At the r2SCAN+SOC level, LuY3C3 in Cc (remark: doubtful: it includes the strain energy of another functional's geometry) shows a formation energy from the elements of -0.48 eV per atom.
At the GGA-PBEsol level, PbSrK2I6 in Fm-3m (in the unit cell of K2CaPbI6) (remark: doubtful) shows an electron band mass of 0.41 mₑ.
According to rVV10, TaSnTiS6 in P3m1 (-0.5% [11-20] uniaxial strain) has an average DOS within approximately ±0.2 eV of the Fermi level of 0.334 states/eV per atom, an elastic strain energy of 0.200 meV per atom and a uniaxial stress (tension positive) of -0.635 GPa.
According to MACE-MPA-0 (machine-learned potential), CdMnO3 in I4/mcm (remark: not the ground state; without LO-TO splitting) has a highest phonon wavenumber at q = 0 (without LO–TO splitting) of 516 cm-1.
At the r²SCAN level, Fe3Al (triiron aluminide) in Fm-3m shows a net magnetization of 1.87 μB/atom. As measured, it has a saturation moment per atom of 1.3 μB.
At the MACE-MPA-0 (machine-learned potential) level, Fe2CoMn in P4/mmm (-0.75% [001] uniaxial strain) shows a V/N of 11.5 Å^3/atom.
At the HSE level, Al2GaAs3 in P3m1 shows a calculated lowest direct band-gap energy E_dir of 2.036 eV.
According to SOGGA, CoFeMn2C4 in I-4 (-2.4% [001] uniaxial strain) has an average DOS within approximately ±0.2 eV of the Fermi level of 0.446 states/eV per atom, a spin polarization near the Fermi level of -87.04 % and a largest atomic spin magnetic moment of 0.699 μ_B.
According to PET-OMat-S (machine-learned potential), IrFe4 in I4/m (ε_biax = -1.2% in the (100) plane) has a V/N of 12.2 Å^3/atom.
According to DD-PBE0, Sb2Si3S9 in P63/m has a calculated electronic band gap of 2.87 eV.
According to r²SCAN, Al8AgNi6Rh in Cmmm has an average DOS within approximately ±0.4 eV of the Fermi level of 0.390 states/eV per atom.
According to GGA-PBEsol, Cr3Pb2As2O2 in I-4m2 (ε_biax = -3% in the (001) plane) has a V/N of 16.8 Å^3/atom.
According to GGA-PBEsol, Bi2IrBa in Cmcm has an average DOS within approximately ±0.2 eV of the Fermi level of 0.493 states/eV per atom.
At the HSE level, CdAs2 in I4122 (+1% biaxial strain in the (110) plane) shows a calculated lowest direct band-gap energy E_dir of 1.479 eV, a median optical transition energy of 3.832 eV, an elastic strain energy of 1.388 meV per atom and an average in-plane stress (tensile positive) of 0.997 GPa.
According to PET-OMat-S (machine-learned potential), CoNb2 in P-3m1 has a formation energy from the elements of 0.03 eV per atom.
According to r²SCAN, Nb6Cr2Sn in Imm2 (+3% biaxial strain in the (001) plane, other dimensions held) has an average DOS within approximately ±0.2 eV of the Fermi level of 1.019 states/eV per atom, an elastic strain energy of 33.12 meV per atom and an average in-plane stress (tensile positive) of 10.23 GPa.